{"compound": "FeSbO2F2", "space_group": "No. 15", "system": "start: HSE06", "method": "G0W0 from HSE06", "G0W0 quasiparticle band gap with an HSE06 starting point [eV]": 3.74, "minimum direct quasiparticle gap within a single spin channel (G_0W_0, HSE06 starting point) [eV]": 3.77, "energy separation between spin-up and spin-down conduction band minima from one-shot GW on HSE06 [eV]": 0.00, "valence band edge spin splitting (HSE06+G0W0) [eV]": 0.00}
{"compound": "SnVO4", "space_group": "No. 109", "system": "start: HSE06", "method": "G0W0 from HSE06", "G0W0 quasiparticle band gap with an HSE06 starting point [eV]": 2.85, "minimum direct quasiparticle gap within a single spin channel (G_0W_0, HSE06 starting point) [eV]": 2.89, "energy separation between spin-up and spin-down conduction band minima from one-shot GW on HSE06 [eV]": 0.00, "valence band edge spin splitting (HSE06+G0W0) [eV]": 0.00}
{"compound": "PtVO4", "space_group": "Cmmm", "system": "start: HSE06", "method": "G0W0 from HSE06", "G0W0 quasiparticle band gap with an HSE06 starting point [eV]": 1.41, "minimum direct quasiparticle gap within a single spin channel (G_0W_0, HSE06 starting point) [eV]": 1.42, "energy separation between spin-up and spin-down conduction band minima from one-shot GW on HSE06 [eV]": 0.00, "valence band edge spin splitting (HSE06+G0W0) [eV]": 0.00}